Simulation summary

Within r2SCAN+rVV10, chlorine-modified amorphous HfO2 (bare starting surface, 0.8 substitutions/nm², each replacing one O with 2 Cl) (1.20 nm² cell) (remark: one patch of a glass that a learned potential made) is found to have a mean Bader charge of added Cl bonded to 2 Hf of -0.69 e and a ⟨d(Cl–Hf)⟩ for added Cl bonded to 2 Hf of 2.599 Å.